Computed values

compound	space group	case	theory	remark	result
beta-Ga2O3	C2/m	Be on Ga's site, on the 4i site with 4 O neighbours at a mean 1.85 Å, with the pure elements as reservoirs	hybrid DFT (HSE06)	not checked against measurements	energy of formation for net charge -1 with the electron chemical potential at the VBM 2.31 eV
La-Ru compound La₅Ru₂	C2/c	structure optimized with r2SCAN, axes chosen so that a > c > b	r2SCAN + Boltzmann transport with a constant relaxation time	this method missed its lab check on Hall coefficients for a constant mean free path	orientationally averaged weak-field ordinary Hall coefficient at 295 K -0.711 ×10⁻¹⁰ m³/C
SiO₂/Si(001) interface	-	Si dangling bond (backed by three Si, a model of the Pb1 centre) near the interface, 0.6 Å into the Si from interface 2, total charge 0, reaction: Si-H + NH3 → Si-NH2 + H2	DFT (r2SCAN)	one path at one site in one model; an end point may not be fully relaxed; the path dips below its start; not checked against measurements	reaction energy, ΔE -0.73 eV
initially bare Ge(100), with buckled dimers (p(2×2)), after adsorbing 1.6 N per nm²	-	reaction NH3(g) → N(surface) + 3/2 H2(g), 1.28 nm² cell	r2SCAN+rVV10	this method missed its lab check on metals; a rebuilt layer, which a real surface needn't reach	mean reaction energy between zero coverage and this coverage 1.19 eV
Ni₂Si (dinickel silicide)	Pnma	H bound to the Ni vacancy, lowest in energy of the symmetry-distinct Ni sites	DFT (r2SCAN)	not checked against measurements; includes the vacancy's move to another kind of site	log₁₀(N_vac/N_host) for a trapped H fraction of 0.5 at T = 100 °C -5.4; log₁₀(N_vac/N_host) for a trapped H fraction of 0.5 at T = 400 °C -3.3; log₁₀(N_vac/N_host) for a trapped H fraction of 0.5 at T = 800 °C -2.2
the gas-phase dissociative ionization e⁻ + Fe(C2Me2)(CO)3 → Fe(CO)3 + MeC≡CMe⁺ + 2 e⁻	-	C2Me2: 2-butyne	r2SCAN-D4//ωB97X-D3(BJ)	not checked against measurements; the double hybrid and the other functionals disagree	0 K thermochemical limit for the reaction 11.09 eV
surface reaction NH₃_ads → NH₂_ads + H_ads on single-crystal Cu(111)	-	-	RPBE//rev-vdW-DF2	-	forward barrier Ea,fwd, referenced to the adsorbed reactant 1.77 eV; transition-state energy relative to the gas-phase reactant 1.56 eV
surface reaction AlH₂Br_ads → AlH₂_ads + Br_ads on single-crystal Mo(110)	-	-	RPBE//rev-vdW-DF2	only an estimate, as no saddle converged	forward barrier Ea,fwd, referenced to the adsorbed reactant 0.49 eV; transition-state energy relative to the gas-phase reactant -2.10 eV